Simulation summary

atomic Cl adsorbed on Cu(100), with half a layer of Cl in fourfold hollows (c(2×2)), surface concentration 0.99E14 cm-2 / r2SCAN+rVV10 / minimum Cl-Cu distance between adsorbate Cl and surface Cu 2.35 angstrom
HfCl4 on clean Cu2O(111), undissociated, 0.81 molecules/nm² / r2SCAN+rVV10 (remark: partly dissociated, with a bond stretched by over 18%; the gap nearly closes, so it's sensitive to the cell and method; a bond of the surface opens) / minimum Cl-Cu distance between adsorbate Cl and surface Cu 2.14 angstrom / minimum Hf-O distance between adsorbate Hf and surface O 1.88 angstrom / largest change in Hf-Cl bond length on adsorption 0.575 angstrom